interstitial C near the interface of SiO2 on the polar faces of 4H-SiC (model 3), 0.6 Å into the amorphous SiO2 from interface 2, the C face, (000-1), of 4H-SiC against SiO2, bonded to 1 C + 1 O at charge +2, bonded to 1 C + 1 H + 1 O + 1 Si at charge -2; DFT (r2SCAN) (remark: one site in one model; one charge is only metastable; includes a wider rearrangement of the stack; a charge may be bound only by the small cell; the same calculation in HSE06 missed its lab check); thermodynamic transition level ε(0/-1) relative to the 4H-SiC valence band maximum: 3.09 eV